Computed values

Compound, Functional, Result
Li(111) [Im-3m] grown on MgB4(100) [Pnma], r2SCAN+rVV10, shortest interatomic distance across the interface 2.15 Å
Tb(10-10) [P6_3/mmc] grown on GaAs(100) [F-43m], r2SCAN+rVV10, shortest interatomic distance across the interface 2.79 Å
Ta5B6(010) [Cmmm] grown on Hf2S(10-12) [P6_3/mmc], r2SCAN+rVV10, shortest interatomic distance across the interface 2.27 Å
TiC(100) [Fm-3m] grown on ScVO4(110) [I4_1/amd], r2SCAN+rVV10, shortest interatomic distance across the interface 1.79 Å; interface dipole -0.45 eV
Ba3SnO(100) [Pm-3m] grown on PbZrO3(001) [Pbam], r2SCAN+rVV10, shortest interatomic distance across the interface 2.04 Å; interface dipole 0.13 eV
Nb5Se4(110) [I4/m] grown on Si3Ge(210) [P-4m2] [diamond structure (310)], r2SCAN+rVV10, shortest interatomic distance across the interface 2.57 Å; interface dipole -0.98 eV
In(101) [I4/mmm] grown on Sr3V2O8(0001) [R-3m], r2SCAN+rVV10, shortest interatomic distance across the interface 2.46 Å; interface dipole 2.12 eV
Co2MnSi(110) [Fm-3m] grown on Co2FeAl(110) [Fm-3m], r2SCAN+rVV10, shortest interatomic distance across the interface 2.37 Å; contact potential difference Φ(film) − Φ(substrate) -0.09 eV